Calculated properties

Compound	Symmetry	Case	Functional	Remark	Result
monoclinic ZrO2	-	complex formed by scandium at the zirconium position and tantalum at the zirconium position, charge -1, spin 1/2, about C1 symmetry, nucleus: Ta with 7 O at 2.02 to 2.24 Å, part of the defect and with the most spin	PBEsol on HSE06 geometries	transition-metal guests' couplings missed their lab check; much of the isotropic part may be the PAW potential's error; the PAW potential made test molecules' isotropic parts too large; the orbital term is left out, and may be large; the isotropic part lacks core polarization	isotropic ¹⁸¹Ta hyperfine coupling a -217 MHz
Mn replacing Ru at the coincidence interface between RuAl(110) and Ti(0001)	-	area per solute 1.26 nm², surface cell ratio 10:18, relative rotation 5.3°, residual Ti strain -2.2% / -4.2%	RPBE	the same calculation in r2SCAN missed its lab check; an idealized interface, with no sites tried inside the Ti; the conductor would break within itself first	Rice-Wang change in the work of separation per solute atom (negative if embrittling) (solute on the RuAl fracture surface) -0.49 eV
the reaction HI* → H* + I* on Ir(111) precovered with 7.8 CO per nm²	-	1.03 nm² cell	RPBE//rev-vdW-DF2	the layer rearranges into a higher form than its reference, and a lower one may exist; an adsorbed state may be short-lived; the saddle is mainly another motion than the bond's breaking; the reactant is unbound in this method, so this means little	activation barrier from the adsorbed reactant 0.15 eV
breaking of the silicon-silicon bond in SiH2F-SiH3 (a molecular model of silicon) by the NH2O⁻ ion in water	-	3 additional explicit water molecules, 1 M etchant, associative mechanism	PBE0-D3(BJ)/SMD//B3LYP-D4	this method missed its lab check; the change with temperature is unreliable; rough, as its top isn't a saddle	log10 of the Eyring rate per bond in s⁻¹ (80 °C, 1 mol/L of etchant) 2.1
a-InGaZnO (In:Ga:Zn = 2:1:3)	-	O atom (bonded to 1 In and 2 Zn; to 1 In and 3 Zn without the defect; 3.48 Å from the defect) at an O vacancy (charge +2; the missing O was bonded to 1 In, 1 Ga and 2 Zn; nearest metals Zn at 2.1 Å, Zn at 2.3 Å, In at 2.4 Å, Ga at 2.4 Å and Zn at 3.3 Å)	r²SCAN	such values missed their lab check; a learned potential made the glass	quadrupole coupling C_Q of ¹⁷O 2.72 MHz; field-gradient asymmetry η 0.89
Si vacancy near the interface of an Al2O3 layer on 4H-SiC(0001)	-	interface 2: Al2O3 on C-face 4H-SiC(000-1), depth in SiC: 1.4 Å, nearest neighbors of site: 4 C	HISS	one site in one model; the defect moves or rebonds away from this site; includes a wider rearrangement of the stack; not converged with the cell's size; the same calculation in HSE06 missed its lab check	transition level above valence band of 4H-SiC (+2/0) 3.21 eV
GaF3(01-12) surface at its five-coordinated site	-	reaction Ga* + F* + H2(g) → GaH* + HF(g) at a top Ga atom (originally bonded to 5 F), 2.01 nm² slab cell	r2SCAN+rVV10	not checked against measurements; a state may be metastable	reaction energy of the ligand's uptake 1.38 eV
H-covered Co(0001) at a coverage of 9.5 H atoms/nm², starting from the clean surface	-	0.63 nm² slab cell	rev-vdW-DF2//r2SCAN+rVV10	r2SCAN+rVV10 missed its lab check on level shifts	work function 5.24 eV; change in work function from the unmodified surface 0.00 eV
NbSi2	P6222	Zr migration by the vacancy mechanism, on Nb's site, paired with a vacancy of Nb	optB86b-vdW on r2SCAN geometries	not checked against measurements	solute-vacancy binding energy (positive if they attract) 0.12 eV
As substituting for one Ti atom at a depth of 5.1 Å in Si/Ti-terminated TiSi(210)	-	setting with a > c > b	r2SCAN+rVV10 on rescaled rev-vdW-DF2 geometries	the same calculation in rev-vdW-DF2 missed its lab check on pure metals	substitution energy (As taken from gaseous AsH3 minus 3/2 H2, Ti returned to solid Ti) 3.66 eV
V_O complex with 2 N replacing 2 neighboring O, near the a-SiO2/a-InGaZnO4 interface	-	0.3 Å from interface 1 on the amorphous SiO2 side	HISS	one site in one model; a metastable level in HSE06; involves a charge at which two N have bonded as N2 or its anion; includes a wider rearrangement of the stack; an unsure charge correction; the same calculation in HSE06 missed its lab check	transition level above valence band of amorphous InGaZnO4 (+6/+5) 1.45 eV
Pt thermal ALD on Pt(111) with PtF6 as the precursor and SiH4 as the co-reactant	-	doses: 10 Pa for 2 s then 100 Pa for 10 s, with 5 s purges	a mean-field microkinetic model on r2SCAN+rVV10//rev-vdW-DF2 (worse than guessing on published processes)	this model missed its lab check; some by-products' volatility is assumed; saturation is unsure, as dense layers rebuild the surface; self-limited growth, with solid Pt2Si favoured	net Pt growth per cycle (100 °C) 4.4 atoms/nm²
α-Al2O3	R-3c	Hf on Al's site next to Mg on Al's site, charge +1, spin 1/2, about C1 symmetry, nucleus: Mg with 6 O at 1.89 to 2.36 Å, part of the defect, 2.36 Å from the atom with the most spin	PBEsol on HSE06 geometries	-	quadrupole coupling eQVzz/h of ²⁵Mg 9.26 MHz; net spin on the atom (in its Voronoi cell) 0.005 electrons
a single Co adatom on Mo(110) with Ga in a quarter of its top layer	-	-	RPBE	the same calculation in r2SCAN+rVV10 missed its lab check on metal adatoms; the added element's arrangement is assumed	adsorption energy from the free atom (negative if bound) -3.643 eV
a-InGaZnO (In:Ga:Zn = 1:4:1)	-	In atom (neighbours O at 2.08, 2.16, 2.20, 2.34 and 2.43 Å; H at 1.84 Å; nearest metal Ga at 3.19 Å; 1.84 Å from the defect) at an O vacancy holding one H (charge -1; as H on metal; the missing O was bonded to 1 In, 2 Ga and 1 Zn; nearest metals Zn at 2.1 Å, In at 2.2 Å, Ga at 2.2 Å, Ga at 2.8 Å and Zn at 3.1 Å)	LAK on r2SCAN geometries	such values missed their lab check, which had only other elements; a learned potential made the glass; it may ionize in a larger cell; metals trap two of the electrons, and in HSE06 such forms are almost never as stable as charge +1	quadrupole coupling C_Q of ¹¹⁵In 338 MHz; field-gradient asymmetry η 0.27
amorphous indium zinc oxide with an atomic In:Zn ratio of 2:1	-	metal with a share of the trapped electrons at an O vacancy (charge 0)	LAK ΔSCF on r2SCAN geometries	not checked against measurements; a learned potential made the glass; some sites may ionize in a larger cell; some sites aren't minima in HSE06; some sites include a lasting rearrangement of the glass	core-level In 3d binding-energy shift (relative to its element's mean in the defect-free film, mean over 34 sites where that is In) -0.33 eV; core-level In 3d binding-energy shift (relative to its element's mean in the defect-free film, lowest of 34 sites where that is In) -1.04 eV; core-level In 3d binding-energy shift (relative to its element's mean in the defect-free film, highest of 34 sites where that is In) 0.21 eV; scatter (1σ) of the core-level In 3d binding-energy shift (over 34 sites where that is In) 0.30 eV; core-level In 3d binding-energy shift (relative to its element's mean in the defect-free film, mean over the 9 sites where it's bonded to 3 O) -0.22 eV; core-level In 3d binding-energy shift (relative to its element's mean in the defect-free film, mean over the 22 sites where it's bonded to 4 O) -0.36 eV
Ta2C	P-3m1, trigonal	interstitial fluorine (F_{i}) diffusion, highest saddle point for diffusion in the (001) plane, F coordinated by 3 Ta and 1 C	r²SCAN	-	Bader charge of F -0.86 e; Bader volume of F 7.9 Å³
a single Cu adatom at a B step (with a triangular microfacet) of Re(0001)	-	-	r2SCAN+rVV10	this method missed its lab check on barriers	hopping barrier on the upper terrace 0.162 eV; hopping barrier along the step's foot 0.439 eV; barrier for descending the step by a hop, from its upper edge 0.335 eV; Ehrlich-Schwoebel barrier by a hop (descent saddle less terrace saddle) 0.257 eV
α-cristobalite SiO2(101) with 4.9 single silanols per nm²	-	band of the antisymmetric Si-O stretch of O bonded to two Si (one mode per cell) at the reacting site before the step O-SiMe3* + MoO2Cl2 → O-MoO2Cl* + SiMe3Cl (earlier: SiMe3(NMe2) binds at O-H and loses NMe2 as HNMe2), 1.6 nm² cell	r2SCAN+rVV10	such values missed their lab check in r2SCAN+rVV10	harmonic wavenumber 1085 cm-1; harmonic wavenumber with D in place of H 1085 cm-1
amorphous indium gallium oxide with an atomic In:Ga ratio of 3:1	-	O atom (of a hydroxyl; neighbours Ga at 2.11 Å (which has 6 O), In at 2.27 Å (6 O), In at 2.57 Å (6 O); H at 0.974 Å; 0.97 Å from the defect) at interstitial H (charge +1; as a hydroxyl; nearest metals Ga at 2.4 Å, In at 2.6 Å, In at 2.7 Å, In at 2.8 Å and In at 3.1 Å), convolved with a 1 eV broadening function, energies calibrated on the observed peak of ZnO	r2SCAN with half a core hole	not checked against measurements; a learned potential made the glass	peak cross-section of the O K-edge absorption (1st of 3 peaks) 1.34 Mb; peak cross-section of the O K-edge absorption (2nd of 3 peaks) 1.04 Mb; peak cross-section of the O K-edge absorption (3rd of 3 peaks) 0.63 Mb
HfSiO4	I41/amd, tetragonal	iron at the hafnium position, charge -2, spin 2, about D2d symmetry, nucleus: Si with 4 O at 1.60 to 1.64 Å, 2.99 Å from the atom with the most spin, mean of 2 alike	PBEsol on HSE06 geometries	-	net spin on the atom (in its Voronoi cell) 0.002 electrons
reaction SiH3Cl* → SiH2Cl* + H* on Si-terminated MnP-type RhSi(011) (axes b < a < c) precovered with 4.4 PF3 per nm²	-	slab cell with a surface area of 1.58 nm²	harmonic transition-state theory on RPBE//rev-vdW-DF2	an adsorbed state may be short-lived; the reactant is unbound in this method, so this means little	log10 of the forward rate constant in s⁻¹ (200 °C) 3.3; log10 of the forward rate constant in s⁻¹ (300 °C) 4.6; log10 of the forward rate constant in s⁻¹ (400 °C) 5.5
dimer-reconstructed Si(100)-(2×1) surface with each dimer atom capped by one Cl	-	etch step (*Si)2(*SiCl)SiCl + Br(g) → Si-Br-Si, with the radical bridging the two atoms whose bond has parted (Br• breaking the Si-Si dimer bond), 1.18 nm² slab cell	rev-vdW-DF2//r2SCAN+rVV10	not checked against measurements; without the halogen atom's spin-orbit coupling	adsorption energy before reaction (negative if bound) -0.30 eV
wurtzite BeO	P63mc, hexagonal	iridium at the beryllium position	r²SCAN	the spin is unsure	unpaired electrons (charge -5) 0.0; local moment on the Ir atom (charge +2, in its PAW sphere) 0.62 μB; local moment on the Ir atom (charge +1, in its PAW sphere) 1.34 μB; local moment on the Ir atom (charge -1, in its PAW sphere) 1.45 μB; local moment on the Ir atom (charge -2, in its PAW sphere) 0.77 μB